First-principles data

copper(I) oxide (space group Pn-3m, no. 224), substitutional Si on the O site (Si_O) by r2SCAN → distance from the Si atom to its nearest neighbour, Cu (charge +2) 2.14 Å, displacement of the Si atom from the lattice site (charge +2) 0.99 Å, distance from the Si atom to its nearest neighbour, Cu (charge +1) 2.19 Å, displacement of the Si atom from the lattice site (charge +1) 1.12 Å, distance from the Si atom to its nearest neighbour, O (charge 0) 1.60 Å, displacement of the Si atom from the lattice site (charge 0) 0.60 Å